Computed values

K2CuP (Cmcm)
functional: optB86b-vdW
formation enthalpy: -0.40 eV/atom

orthorhombic ZrMnNi (111) surface (Amm2, No. 38)
functional: DFT (r2SCAN)
surface energy σ: 2.03 J m-2